Within Stillinger-Weber (force field), trigonal ordered CdS0.5Se0.5 (#156) is found to have an E − E(Pmc21 ordering) of 3.191 meV per atom.